Calculated properties

crystal & symmetry & system & method & remark & result & experiment \\
\hline
CuInBrI$_3$ & P1 & - & HSE06 & - & theoretical largest gap near E$_F$ 2.603 eV; theoretical energy separation between the highest filled and lowest empty states 2.603 eV & - \\
NaAgN2O4 & Fdd2 & - & HSE06 & - & theoretical largest gap near E$_F$ 3.667 eV; theoretical energy separation between the highest filled and lowest empty states 3.667 eV & - \\
mercury oxide (HgO) & C2/c & aluminum at the mercury position, 1 of 18 replaced & r2SCAN+D4 & - & theoretical largest gap near E$_F$ 1.287 eV; theoretical energy separation between the highest filled and lowest empty states 0.000 eV & undoped HgO (montroydite, Pnma): band gap = 1.9 eV \\
Ga$_2$PAs & P1 & tin at the gallium position (site 3 of 4), +2% (010) biaxial strain ({110} of the parent cubic lattice), 1 out of 16 replaced & HSE06 & - & theoretical largest gap near E$_F$ 1.450 eV; theoretical energy separation between the highest filled and lowest empty states 0.000 eV & undoped GaP0.5As0.5 (alloy, F-43m): band gap = 2.05 eV \\
SnZnO$_2$ & Pm & - & HISS & - & theoretical largest gap near E$_F$ 2.261 eV; theoretical energy separation between the highest filled and lowest empty states 2.261 eV & - \\
low-pressure magnesium boronitride & - & hafnium at the magnesium position (3-fold site), 1 of 18 replaced & HSE12 & doubtful: the moment doesn't fit the electron count, so bands are partly filled on this k-mesh & theoretical largest gap near E$_F$ 1.528 eV; theoretical energy separation between the highest filled and lowest empty states 0.000 eV; total magnetization of the cell 1 Bohr magnetons; maximum spin magnetic moment on a single atom 0.187 Bohr magnetons & - \\
MgHgCdTe3 & P3m1 & In substituting for Hg (site 2 of 2), 1 in 6 & r2SCAN & doubtful & theoretical largest gap near E$_F$ 0.508 eV & - \\
PbCdS$_2$ & Cm & - & HSE06 & - & theoretical largest gap near E$_F$ 1.670 eV; theoretical energy separation between the highest filled and lowest empty states 1.670 eV & - \\
hexagonal lithium potassium sulphate & - & - & PBE0 & - & theoretical largest gap near E$_F$ 8.043 eV; theoretical energy separation between the highest filled and lowest empty states 8.043 eV & - \\
Bi2Se3O10 & C2/c & Mg substituting for Bi, 1 in 4 & HSE06 & - & theoretical largest gap near E$_F$ 3.755 eV; theoretical energy separation between the highest filled and lowest empty states 1.305 eV; total magnetization of the cell 1 Bohr magnetons; maximum spin magnetic moment on a single atom 0.245 Bohr magnetons & - \\
Ge$_8$S$_3$SeTe$_4$ & P1 & neutral fluorine interstitial, 32-atom supercell & HSE06 & - & theoretical largest gap near E$_F$ 0.798 eV; theoretical energy separation between the highest filled and lowest empty states 0.000 eV & - \\
RbPbAs & P6$_3$mc & gold at the lead position, 1 of 8 replaced & PBEsol0 & doubtful & theoretical largest gap near E$_F$ 0.409 eV; total magnetization of the cell 0.000 Bohr magnetons; maximum spin magnetic moment on a single atom 0.000 Bohr magnetons & - \\
Y$_2$ScAlO$_6$ & R$\bar{3}$ & calcium at the scandium position, 1 of 4 replaced & PBEsol & - & theoretical largest gap near E$_F$ 4.472 eV; theoretical energy separation between the highest filled and lowest empty states 0.000 eV & - \\
Rb$_2$NaAlH$_6$ & Fm$\bar{3}$m & neutral sodium monovacancy, 40-atom supercell & r2SCAN & - & theoretical largest gap near E$_F$ 3.064 eV; theoretical energy separation between the highest filled and lowest empty states 0.000 eV & - \\
WO3 & Pbcm & N substituting for O (site 1 of 3), 1 in 24 & HSE06 & - & theoretical largest gap near E$_F$ 1.676 eV; theoretical energy separation between the highest filled and lowest empty states 1.676 eV; total magnetization of the cell 1 Bohr magnetons; maximum spin magnetic moment on a single atom 0.665 Bohr magnetons & undoped WO3 (P21/c): band gap = 2.7 eV (indirect) \\
Ca$_3$RhFeO$_6$ & R$\bar{3}$c & - & r2SCAN & - & theoretical largest gap near E$_F$ 1.089 eV; theoretical energy separation between the highest filled and lowest empty states 1.089 eV & - \\